Task: estimate the LDA result for orthorhombic Ag2SbS3 (Imm2).
Answer: frequency of the lowest Γ-point optical mode (negative values denote imaginary frequencies) 31.67 cm⁻¹

Task: estimate the BLYP result for cubic Sr2AuP (Fm-3m) (remark: without LO-TO splitting).
Answer: top zone-centre optical mode 143 cm⁻¹

Task: estimate the r2SCAN+D3(BJ) result for Zn2SnSiN4 (I-4).
Answer: hole eff. mass (directional harmonic avg.) 1.155 m_0

Q: What does r2SCAN+D3(BJ) give for orthorhombic InGaO3 (Cmc2_1)?
A: The calculated density is 6.268 g/cm^3, the average distance from each atom to its closest neighbor is 1.909 Å, the unit cell dimension a is 3.259 Å, the unit-cell parameter b is 14.71 Å, the lattice parameter c is 5.140 Å and the Ga–neighbour distance averaged over the 4 closest atoms is 1.869 Å.

Q: What does r2SCAN+D3(BJ)-ATM give for rhombohedral RbIF6 (R-3m)?
A: The calculated direct band gap is 4.358 eV.

In experiments on unstrained Si (diamond, Fd-3m), the smallest direct gap is 3.4 eV (approximate).
Q: What does LDA give for hexagonal diamond Si (P63/mmc) (+1.5% biaxial strain in the (0001) plane)?
A: The calculated direct band gap is 0.735 eV.

Task: estimate the HSE12 result for rhombohedral Ba2NiGe (R3m).
Answer: DOS near E_F (about ±0.2 eV) 0.367 states/eV per atom and Fermi velocity averaged over the Fermi surface 4.441 10⁵ m/s

Q: What does PBEsol give for monoclinic SiGeO4 (P2/c) (remark: without LO-TO splitting)?
A: The top zone-centre optical mode is 845 cm⁻¹.